Relaxed structures from a DFT study of interstitial H at the Al core of the 30° Shockley partial in AlSb (F-43m)

They can include metastable forms and reference structures, such as a clean host or a free molecule. Learned potentials proposed many of the starting structures, and made any amorphous part.

The defect in the perfect supercell (Al288HSb288, charge -1), relaxed in r2SCAN:
577
Lattice="22.7057 -21.4071 0 22.7057 21.4071 0 0 0 17.4789" pbc="T T T"
Sb 25.229 -15.161 -0.002
Al 27.752 -14.268 -0.001
Sb 27.752 -11.592 0
Al 22.704 -10.703 -0.001
Al 30.276 -10.698 0.002
Sb 22.704 -8.027 -0.001
Sb 30.277 -8.023 0.001
Al 17.656 -7.136 -0.001
Al 25.228 -7.133 0
Al 32.803 -7.13 0.005
Sb 17.654 -4.459 0
Sb 25.229 -4.457 0
Sb 32.798 -4.456 0.001
Sb 40.369 -4.46 0.016
Al 5.045 -3.568 0.001
Al 20.176 -3.567 0.001
Al 27.756 -3.567 0.001
Sb 12.614 -0.89 -0.001
Sb 20.181 -0.89 -0.001
Sb 42.896 -0.893 -0.001
Al 0.004 0 -0.001
Al 15.137 0.003 -0.001
Al 22.705 0.002 -0.002
Sb 7.571 2.678 -0.001
Sb 15.138 2.679 0
Sb 22.707 2.678 -0.001
Al 10.093 3.571 0
Al 17.661 3.572 0.001
Sb 10.093 6.247 0.001
Sb 17.66 6.248 0.004
Al 12.616 7.141 0.002
Al 20.184 7.139 0.001
Sb 12.615 9.816 0.003
Sb 20.183 9.814 0.004
Al 15.142 10.701 0.012
Al 22.706 10.705 0.002
Sb 15.142 13.371 0.021
Sb 22.706 13.381 0.004
Al 17.662 14.272 0.009
Al 25.228 14.271 0.001
Sb 25.228 16.948 0.004
Al 20.184 17.838 0.009
Al 35.326 -3.571 0.05
Al 21.443 -17.84 2.182
Sb 21.444 -15.163 2.182
Sb 29.015 -15.16 2.184
Al 16.396 -14.274 2.181
Al 23.966 -14.27 2.183
Sb 16.397 -11.597 2.182
Sb 23.967 -11.594 2.184
Sb 31.538 -11.59 2.187
Al 11.352 -10.704 2.18
Al 18.919 -10.704 2.183
Al 26.49 -10.7 2.185
Al 34.061 -10.694 2.189
Sb 11.351 -8.027 2.182
Sb 18.919 -8.028 2.183
Sb 26.491 -8.024 2.185
Sb 34.061 -8.02 2.193
Al 13.873 -7.135 2.182
Al 21.442 -7.135 2.184
Al 29.015 -7.131 2.187
Al 36.587 -7.126 2.203
Sb 6.308 -4.462 2.185
Sb 13.872 -4.459 2.183
Sb 21.44 -4.459 2.183
Sb 29.015 -4.456 2.188
Sb 36.575 -4.453 2.245
Al 8.83 -3.568 2.184
Al 16.394 -3.566 2.184
Al 23.964 -3.566 2.182
Al 31.544 -3.567 2.19
Al 39.1 -3.573 2.203
Sb 1.271 -0.892 2.18
Sb 8.832 -0.891 2.184
Sb 16.397 -0.89 2.184
Sb 23.967 -0.89 2.182
Sb 31.538 -0.89 2.176
Sb 39.107 -0.895 2.18
Al 3.791 0.001 2.182
Al 11.354 0.002 2.184
Al 18.92 0.002 2.184
Al 26.493 0.001 2.179
Al 34.066 -0.004 2.157
Al 41.627 -0.002 2.181
Sb 3.786 2.678 2.183
Sb 11.354 2.678 2.185
Sb 18.922 2.678 2.185
Sb 26.491 2.677 2.181
Sb 34.057 2.676 2.176
Sb 41.628 2.675 2.181
Al 6.308 3.571 2.184
Al 13.877 3.572 2.185
Al 21.447 3.57 2.184
Al 29.017 3.566 2.178
Al 36.581 3.564 2.179
Sb 13.877 6.247 2.187
Sb 21.445 6.246 2.186
Sb 29.013 6.244 2.18
Sb 36.58 6.242 2.179
Al 8.832 7.142 2.186
Al 16.4 7.141 2.192
Al 23.97 7.136 2.184
Al 31.534 7.143 2.173
Sb 16.398 9.815 2.201
Sb 23.969 9.812 2.186
Sb 31.533 9.818 2.178
Al 18.921 10.708 2.191
Al 26.492 10.703 2.184
Sb 18.921 13.382 2.196
Sb 26.491 13.379 2.185
Al 21.443 14.272 2.19
Al 29.014 14.268 2.184
Sb 21.438 16.948 2.198
Al 23.962 17.838 2.189
Sb 35.328 -0.906 4.323
Sb 22.708 -18.73 4.367
Al 25.229 -17.837 4.367
Sb 17.66 -15.163 4.367
Sb 25.23 -15.161 4.368
Al 20.181 -14.271 4.367
Al 27.752 -14.267 4.369
Sb 12.613 -11.594 4.366
Sb 20.182 -11.595 4.368
Sb 27.753 -11.592 4.37
Al 15.135 -10.703 4.366
Al 22.704 -10.702 4.369
Al 30.276 -10.696 4.372
Sb 15.135 -8.026 4.367
Sb 22.704 -8.026 4.369
Sb 30.277 -8.022 4.372
Al 10.091 -7.138 4.369
Al 17.657 -7.135 4.368
Al 25.228 -7.133 4.37
Al 32.801 -7.123 4.38
Sb 10.09 -4.461 4.369
Sb 17.657 -4.459 4.368
Sb 25.222 -4.458 4.367
Sb 40.34 -4.452 4.403
Sb 32.813 -4.45 4.371
Al 5.046 -3.568 4.369
Al 12.612 -3.568 4.369
Al 20.179 -3.567 4.368
Al 27.746 -3.565 4.368
Sb 5.049 -0.891 4.368
Sb 12.614 -0.891 4.369
Sb 20.18 -0.891 4.368
Sb 27.753 -0.889 4.364
Sb 42.906 -0.893 4.357
Al 0.01 0 4.363
Al 7.57 0.002 4.369
Al 15.136 0.002 4.37
Al 22.704 0.001 4.366
Al 30.28 0.002 4.364
Al 37.845 0.001 4.366
Sb 7.57 2.678 4.369
Sb 15.137 2.678 4.37
Sb 22.708 2.677 4.369
Sb 30.276 2.68 4.363
Sb 37.844 2.677 4.364
Al 10.092 3.572 4.37
Al 17.661 3.57 4.371
Al 25.233 3.567 4.369
Al 32.794 3.59 4.354
Al 40.365 3.566 4.367
Sb 10.093 6.248 4.37
Sb 17.662 6.244 4.374
Sb 25.231 6.244 4.369
Sb 32.793 6.261 4.357
Al 12.616 7.143 4.371
Al 20.184 7.138 4.372
Al 27.756 7.134 4.368
Al 35.321 7.136 4.366
Sb 12.616 9.817 4.373
Sb 20.184 9.814 4.375
Sb 27.753 9.81 4.369
Al 15.134 10.725 4.383
Al 22.707 10.704 4.372
Al 30.278 10.697 4.372
Sb 15.126 13.4 4.399
Sb 22.706 13.38 4.374
Sb 30.275 13.375 4.37
Al 17.651 14.282 4.377
Al 25.228 14.271 4.371
Sb 25.23 16.947 4.371
Al 20.162 17.837 4.382
Al 35.359 -3.591 4.483
Al 34.051 0.064 6.446
Al 31.528 -3.563 6.54
Sb 31.544 -0.884 6.545
Sb 39.144 -0.906 6.523
Al 26.487 -0.002 6.549
Al 41.648 -0.003 6.537
Sb 34.043 2.724 6.541
Al 36.583 3.568 6.549
Al 21.443 -17.839 6.551
Sb 21.445 -15.161 6.552
Sb 29.015 -15.16 6.554
Al 16.395 -14.27 6.551
Al 23.967 -14.269 6.553
Sb 16.397 -11.593 6.551
Sb 23.967 -11.593 6.553
Sb 31.539 -11.589 6.556
Al 18.919 -10.703 6.552
Al 26.49 -10.7 6.554
Al 34.062 -10.687 6.556
Sb 11.351 -8.031 6.553
Sb 18.918 -8.026 6.553
Sb 26.49 -8.024 6.555
Sb 34.076 -8.016 6.556
Al 13.873 -7.138 6.553
Al 21.441 -7.135 6.553
Al 29.014 -7.129 6.556
Al 36.578 -7.03 6.569
Sb 6.307 -4.46 6.554
Sb 13.873 -4.461 6.554
Sb 21.439 -4.459 6.553
Sb 29.003 -4.453 6.553
Al 8.829 -3.567 6.554
Al 16.396 -3.568 6.554
Al 23.961 -3.567 6.553
Al 39.001 -3.591 6.576
Sb 1.265 -0.891 6.553
Sb 8.831 -0.891 6.554
Sb 16.398 -0.891 6.554
Sb 23.962 -0.891 6.55
Al 3.786 0.001 6.553
Al 11.353 0.003 6.554
Al 18.921 0.001 6.554
Sb 3.786 2.677 6.553
Sb 11.354 2.679 6.554
Sb 18.922 2.677 6.555
Sb 26.495 2.675 6.553
Sb 41.629 2.677 6.552
Al 6.308 3.571 6.553
Al 13.876 3.573 6.555
Al 21.446 3.569 6.554
Al 29.023 3.565 6.557
Sb 13.876 6.248 6.556
Sb 21.446 6.245 6.556
Sb 29.015 6.242 6.553
Sb 36.58 6.247 6.551
Al 8.832 7.143 6.555
Al 16.399 7.142 6.557
Al 23.97 7.135 6.555
Al 31.545 7.117 6.565
Sb 16.398 9.816 6.56
Sb 23.968 9.812 6.556
Sb 31.538 9.799 6.557
Al 18.921 10.711 6.558
Al 26.492 10.702 6.555
Al 34.058 10.698 6.554
Sb 18.917 13.385 6.561
Sb 26.49 13.379 6.555
Al 21.44 14.273 6.558
Al 29.013 14.27 6.554
Sb 21.444 16.949 6.558
Al 23.965 17.84 6.554
Sb 36.455 -4.375 6.789
Sb 35.438 -0.73 8.537
Sb 22.707 -18.73 8.736
Al 25.228 -17.838 8.737
Sb 25.229 -15.162 8.738
Sb 17.667 -15.146 8.736
Al 20.187 -14.262 8.737
Al 27.751 -14.269 8.738
Sb 12.612 -11.605 8.738
Sb 20.183 -11.588 8.738
Sb 27.75 -11.595 8.739
Al 15.133 -10.709 8.738
Al 22.705 -10.7 8.738
Al 30.273 -10.698 8.739
Sb 15.134 -8.031 8.738
Sb 22.703 -8.025 8.738
Sb 30.274 -8.025 8.741
Al 10.091 -7.138 8.738
Al 17.656 -7.137 8.739
Al 25.226 -7.134 8.739
Al 32.802 -7.131 8.732
Sb 10.091 -4.46 8.738
Sb 17.656 -4.461 8.739
Sb 25.22 -4.459 8.738
Sb 32.725 -4.467 8.739
Sb 40.358 -4.451 8.731
Al 5.044 -3.567 8.739
Al 12.613 -3.567 8.738
Al 20.179 -3.568 8.739
Al 27.745 -3.571 8.744
Sb 5.048 -0.891 8.738
Sb 12.614 -0.891 8.739
Sb 20.182 -0.892 8.739
Sb 27.746 -0.894 8.73
Sb 42.893 -0.891 8.735
Al 0.001 0.001 8.737
Al 7.57 0.002 8.738
Al 15.137 0.002 8.739
Al 22.706 0 8.738
Al 30.267 0.007 8.724
Al 37.942 0.063 8.691
Sb 7.57 2.679 8.738
Sb 15.138 2.678 8.74
Sb 22.707 2.676 8.739
Sb 30.292 2.68 8.736
Sb 37.858 2.723 8.745
Al 10.092 3.573 8.739
Al 17.661 3.571 8.74
Al 25.233 3.566 8.738
Al 40.375 3.591 8.736
Sb 10.093 6.248 8.74
Sb 17.661 6.247 8.741
Sb 25.231 6.243 8.739
Sb 32.803 6.205 8.746
Al 12.615 7.145 8.741
Al 20.184 7.139 8.741
Al 27.757 7.132 8.74
Al 35.315 7.123 8.744
Sb 12.616 9.819 8.741
Sb 20.183 9.814 8.742
Sb 27.753 9.809 8.739
Al 15.137 10.719 8.741
Al 22.706 10.705 8.741
Al 30.277 10.699 8.738
Sb 15.13 13.391 8.73
Sb 22.705 13.381 8.742
Sb 30.274 13.377 8.738
Al 17.651 14.282 8.746
Al 25.227 14.272 8.74
Sb 25.228 16.948 8.74
Al 20.174 17.84 8.739
Al 32.848 3.512 8.818
Al 35.058 -3.263 9.198
H 34.23 -2.434 10.621
Al 34.117 -0.613 10.822
Al 21.443 -17.84 10.922
Sb 21.443 -15.164 10.922
Sb 29.015 -15.16 10.924
Al 16.38 -14.29 10.921
Al 23.964 -14.274 10.923
Sb 16.39 -11.608 10.922
Sb 23.961 -11.599 10.924
Sb 31.538 -11.59 10.925
Al 18.912 -10.71 10.923
Al 26.483 -10.71 10.925
Al 34.061 -10.689 10.925
Sb 11.352 -8.031 10.922
Sb 18.916 -8.032 10.923
Sb 26.477 -8.039 10.925
Sb 34.06 -8.015 10.926
Al 28.998 -7.151 10.927
Al 13.873 -7.137 10.923
Al 21.439 -7.137 10.924
Al 36.588 -7.13 10.922
Sb 6.307 -4.46 10.923
Sb 13.874 -4.46 10.923
Sb 21.439 -4.461 10.924
Sb 28.963 -4.487 10.941
Al 8.829 -3.567 10.923
Al 16.396 -3.567 10.924
Al 23.962 -3.568 10.925
Al 31.473 -3.588 10.922
Al 39.12 -3.564 10.928
Sb 1.265 -0.89 10.922
Sb 8.831 -0.891 10.923
Sb 16.398 -0.891 10.924
Sb 23.967 -0.892 10.923
Sb 31.472 -0.923 10.907
Sb 39.108 -0.885 10.912
Al 3.786 0.002 10.922
Al 11.353 0.003 10.923
Al 18.921 0.002 10.924
Al 26.493 -0.002 10.92
Al 41.627 0.001 10.919
Sb 34.057 2.401 10.925
Sb 3.786 2.678 10.922
Sb 11.354 2.679 10.924
Sb 18.922 2.678 10.924
Sb 26.493 2.675 10.922
Sb 41.629 2.679 10.92
Al 36.486 3.512 10.919
Al 6.308 3.572 10.923
Al 13.877 3.573 10.924
Al 21.446 3.569 10.924
Al 29.023 3.557 10.92
Sb 13.877 6.248 10.925
Sb 21.445 6.245 10.925
Sb 29.018 6.237 10.921
Sb 36.568 6.204 10.92
Al 8.832 7.143 10.924
Al 16.399 7.143 10.926
Al 23.97 7.135 10.924
Al 31.547 7.124 10.919
Sb 16.397 9.817 10.926
Sb 23.968 9.812 10.925
Sb 31.537 9.804 10.921
Al 18.92 10.709 10.927
Al 26.491 10.703 10.923
Al 34.058 10.699 10.921
Sb 18.919 13.384 10.928
Sb 26.49 13.38 10.924
Al 21.441 14.275 10.927
Al 29.013 14.27 10.923
Sb 21.441 16.95 10.926
Al 23.963 17.84 10.924
Sb 36.617 -4.466 10.996
Al 32.847 3.523 13.02
Sb 22.708 -18.73 13.107
Al 25.229 -17.838 13.108
Sb 17.657 -15.166 13.105
Sb 25.23 -15.162 13.108
Al 20.178 -14.273 13.106
Al 27.752 -14.268 13.109
Sb 12.613 -11.604 13.105
Sb 20.179 -11.597 13.107
Sb 27.753 -11.593 13.109
Al 15.133 -10.708 13.106
Al 22.701 -10.705 13.108
Al 30.277 -10.698 13.111
Sb 15.134 -8.03 13.107
Sb 22.701 -8.029 13.11
Sb 30.277 -8.024 13.11
Al 10.09 -7.137 13.107
Al 17.656 -7.137 13.108
Al 25.224 -7.136 13.111
Al 32.8 -7.116 13.111
Sb 10.09 -4.46 13.108
Sb 17.657 -4.46 13.108
Sb 25.212 -4.461 13.116
Sb 40.372 -4.454 13.121
Sb 32.809 -4.445 13.095
Al 5.045 -3.567 13.107
Al 12.612 -3.567 13.108
Al 20.179 -3.567 13.109
Al 27.733 -3.57 13.12
Sb 5.048 -0.89 13.107
Sb 12.615 -0.891 13.108
Sb 20.182 -0.891 13.108
Sb 27.752 -0.892 13.107
Sb 42.893 -0.889 13.105
Al 0.002 0.001 13.107
Al 7.57 0.003 13.107
Al 15.137 0.003 13.108
Al 22.706 0 13.107
Al 30.277 0.008 13.101
Al 37.861 0.007 13.108
Sb 7.57 2.679 13.108
Sb 15.138 2.679 13.109
Sb 22.707 2.677 13.108
Sb 30.294 2.681 13.103
Sb 37.835 2.68 13.091
Al 10.093 3.572 13.108
Al 17.661 3.571 13.109
Al 25.233 3.566 13.106
Al 40.356 3.564 13.103
Sb 10.093 6.248 13.109
Sb 17.66 6.247 13.11
Sb 25.231 6.243 13.108
Sb 32.802 6.212 13.095
Al 12.616 7.143 13.11
Al 20.184 7.139 13.11
Al 27.757 7.132 13.104
Al 35.315 7.124 13.096
Sb 12.615 9.818 13.11
Sb 20.183 9.814 13.111
Sb 27.752 9.81 13.107
Al 15.14 10.71 13.115
Al 22.706 10.705 13.11
Al 30.277 10.699 13.105
Sb 15.136 13.383 13.115
Sb 22.705 13.381 13.111
Sb 30.274 13.377 13.107
Al 17.659 14.277 13.114
Al 25.228 14.272 13.109
Sb 25.228 16.949 13.109
Al 20.186 17.841 13.117
Al 35.36 -3.589 13.178
Sb 35.368 -0.925 13.152
Al 21.44 -17.84 15.291
Sb 21.443 -15.164 15.291
Sb 29.014 -15.161 15.294
Al 16.393 -14.277 15.29
Al 23.965 -14.271 15.292
Sb 16.395 -11.599 15.291
Sb 23.966 -11.595 15.293
Sb 31.537 -11.593 15.296
Al 18.917 -10.706 15.292
Al 26.489 -10.701 15.293
Al 34.06 -10.697 15.296
Sb 11.351 -8.031 15.291
Sb 18.917 -8.029 15.293
Sb 26.49 -8.025 15.294
Sb 34.059 -8.024 15.296
Al 36.591 -7.15 15.316
Al 13.873 -7.137 15.291
Al 21.44 -7.136 15.294
Al 29.015 -7.131 15.294
Sb 6.306 -4.459 15.293
Sb 13.873 -4.46 15.292
Sb 21.436 -4.46 15.296
Sb 29.016 -4.456 15.295
Al 8.829 -3.567 15.292
Al 16.395 -3.567 15.293
Al 23.957 -3.567 15.299
Al 31.547 -3.571 15.282
Al 39.105 -3.573 15.311
Sb 1.265 -0.891 15.292
Sb 8.832 -0.89 15.292
Sb 16.398 -0.891 15.293
Sb 23.965 -0.891 15.293
Sb 31.541 -0.894 15.281
Sb 39.116 -0.896 15.293
Al 3.786 0.001 15.292
Al 11.354 0.003 15.292
Al 18.921 0.003 15.293
Al 26.49 -0.001 15.289
Al 34.063 0.008 15.278
Al 41.634 -0.003 15.294
Sb 3.787 2.677 15.293
Sb 11.354 2.679 15.293
Sb 18.921 2.679 15.294
Sb 26.495 2.676 15.29
Sb 34.051 2.682 15.271
Sb 41.625 2.674 15.288
Al 6.308 3.57 15.293
Al 13.877 3.573 15.294
Al 21.445 3.57 15.293
Al 29.023 3.564 15.281
Al 36.579 3.556 15.283
Sb 13.877 6.248 15.295
Sb 21.445 6.246 15.294
Sb 29.015 6.242 15.29
Sb 36.578 6.236 15.286
Al 8.831 7.14 15.295
Al 16.4 7.14 15.296
Al 23.969 7.136 15.292
Al 31.544 7.119 15.276
Sb 16.399 9.814 15.3
Sb 23.967 9.813 15.294
Sb 31.537 9.801 15.287
Al 18.922 10.707 15.298
Al 26.491 10.703 15.292
Al 34.058 10.698 15.288
Sb 18.921 13.382 15.299
Sb 26.49 13.38 15.293
Al 21.444 14.273 15.297
Al 29.012 14.272 15.291
Sb 21.448 16.949 15.301
Al 23.969 17.84 15.296
Sb 36.593 -4.487 15.364
Sb 22.707 -18.73 17.476
Al 25.228 -17.838 17.477
Sb 17.658 -15.165 17.475
Al 20.18 -14.273 17.476
Sb 12.613 -11.598 17.475
Sb 20.181 -11.596 17.477
Al 15.134 -10.706 17.476
Sb 15.134 -8.029 17.477
Al 10.09 -7.136 17.475
Sb 10.09 -4.459 17.477
Al 12.612 -3.566 17.477
Sb 5.051 -0.892 17.476
Sb 27.754 -0.89 17.473
Sb 35.323 -0.894 17.458
Al 7.571 0.002 17.477
Al 30.281 -0.002 17.467
Al 37.847 -0.004 17.473
Sb 30.277 2.676 17.472
Sb 37.842 2.674 17.472
Al 25.232 3.568 17.474
Al 32.804 3.564 17.464
Al 40.363 3.564 17.474
Sb 25.23 6.244 17.477
Sb 32.797 6.242 17.472
Al 27.754 7.135 17.473
Al 35.32 7.131 17.471
Sb 27.752 9.811 17.476
Al 30.276 10.702 17.469
Sb 30.274 13.379 17.474
